First-principles data

| Formula | Symmetry | Case | Method | Remark | Surface formation energy [J/m2] | experiment |
|---|---|---|---|---|---|---|
| AlB2-type BaGa2 | - | (10-11)-oriented surface | r2SCAN+rVV10 | - | 0.8 | - |
| Ti3AsN | Cmcm, No. 63 | (131)-oriented surface | DFT (r2SCAN) | - | 1.8 | - |
| Cr2Ga | I4/mmm, No. 139 | (103)-oriented surface | DFT (r2SCAN) | - | 1.8 | - |
| yuanjiangite (AuSn) | - | (10-10)-oriented surface | DFT (r2SCAN) | - | 0.6 | - |
| orthorhombic iodine | - | (111)-oriented surface | r2SCAN+rVV10 | perhaps lowered by a distortion | 0.2 | - |
| ZrMoO4 | Cmmm, No. 65 | (100)-oriented surface | DFT (r2SCAN) | - | 1.0 | - |
| YMnAl | Imma, No. 74 | (121)-oriented surface | DFT (r2SCAN) | - | 1.4 | - |
| ramsdellite titania | - | (001)-oriented surface | DFT (r2SCAN) | - | 0.6 | TiO2 (rutile, P42/mnm): mean surface energy = 2.2 J/m² (surface enthalpy) |